MACE-MPA-0+D3(BJ) (machine-learned potential) predicts that a neutral Al vacancy in a sheet of AlGeTe3 (supercell size: 40 atoms, reference: pure elements) has a formation energy of 2.13 eV.
DFT-LDA predicts that a neutral Co-on-Hf antisite (6-fold site) in Co4Hf3Si4 [Immm] (supercell size: 33 atoms, reference: pure elements) (remark: doubtful: it includes the strain energy of another functional's geometry) has a formation energy of 3.43 eV.